First-principles data

reaction Ru(tmm)(CO)3* → Ru(CH2C(CH)CH2)(CO)3* + H* on Ru(0001) precovered with 3.8 NH per nm², 1.59 nm² cell, tmm: trimethylenemethane by rev-vdW-DF2 (remark: this method missed its lab check on clean surfaces' barriers) → saddle-point energy with respect to the gaseous reactant -2.50 eV, difference in gas-referenced transition-state energy between the covered and clean surfaces (covered − clean) 0.54 eV
reaction Rh(C2H4)2(Cp)* → Rh(C2H4)(Cp)* + C2H4* on Rh(111) precovered with 1.9 (Cp) per nm², 1.57 nm² cell by rev-vdW-DF2 (remark: this method missed its lab check on clean surfaces' barriers; any barrier to entering the layer is left out; only an estimate, as no saddle converged) → saddle-point energy with respect to the gaseous reactant 0.10 eV
the reaction MoCl4* → MoCl3* + Cl* on Mo(110) precovered with 6.2 O per nm², 1.12 nm² cell by optB88-vdW//rev-vdW-DF2 (remark: the same calculation in rev-vdW-DF2 missed its lab check on clean surfaces' barriers; the layer rearranges into a higher form than its reference, and a lower one may exist) → saddle-point energy with respect to the gaseous reactant -4.11 eV, difference in gas-referenced transition-state energy between the covered and clean surfaces (covered − clean) 1.36 eV
reaction Ir(EtCp)(cod)* → Ir(cyclo[C(CHCH3)CHCHCHCH])(cod)* + H* on Ir(111) precovered with 3.7 NH per nm², 1.61 nm² cell, cod: 1,5-cyclooctadiene by rev-vdW-DF2 (remark: this method missed its lab check on clean surfaces' barriers; the search may have missed a lower arrangement of the layer; any barrier to entering the layer is left out) → saddle-point energy with respect to the gaseous reactant -0.13 eV